First-principles data

1. alpha-GaN, Cr-for-Ga substitution (CrGa), charge -1, spin 2, about C3v symmetry, nucleus: Ga with 4 N at 1.89 to 1.96 Å, 3.2 Å from the atom with the most spin, mean of 6 alike: r²SCAN on HSE06 geometries (remark: the isotropic part lacks core polarization; in a test radical the isotropic part was over 25% off the all-electron value) isotropic ⁶⁹Ga hyperfine coupling a 19.0 MHz, axial ⁶⁹Ga hyperfine coupling b (A∥ = a + 2b) -0.72 MHz